Calculated properties

Q: What does r2SCAN with a full core hole give for an O atom (neighbours Ga at 1.84 Å (which has 4 O), Zn at 1.93 Å (4 O), Zn at 2.05 Å (4 O), Zn at 2.27 Å (6 O)) in amorphous InGaZnO4 (defect-free, quenched sample 7, 1 eV broadening, energy scale calibrated to ZnO's measured peak) (remark: such values missed their lab check; a learned potential made the glass)?
A: The oxygen K-edge XAS onset (0.25 Mb cross-section threshold) is 532.45 eV, the center of mass of the O K-edge XAS spectrum between 528 and 548 eV is 538.69 eV, the energy of the 1st of 3 peaks in the oxygen K-edge X-ray absorption spectrum is 535.0 eV, the O K-edge XAS peak position (peak 2 of 3) is 537.0 eV and the O K-edge XANES peak position (peak 3 of 3) is 541.3 eV.